DFT-PBEsol gives Li2MnSnSe4 (space group I-4) (-3% biaxial strain in the (001) plane) an ω_max(Γ) of the simulation cell of 376.6 cm-1, a largest local spin magnetic moment μ_spin of 4.117 μ_B, a strain energy per atom of 4.236 meV/atom and an average in-plane normal stress (+ tensile, − compressive) of -0.953 GPa.

DFT (r2SCAN) gives AlB2-type HfB2 (+2.25% equibiaxial strain in (10-10), other strain components zero) a density of states within about 0.2 eV of the Fermi energy of 0.094 states/eV per atom, a strain energy per atom of 19.50 meV/atom and an average in-plane normal stress (+ tensile, − compressive) of 13.36 GPa.

DFT-PBEsol predicts that LaGa4 (space group I4/mmm) has a formation energy per atom of -0.53 eV per atom.

HISS gives tetragonal PbHgCu2Se4 (space group I-42m) a volume per atom of 25.2 A^3/atom.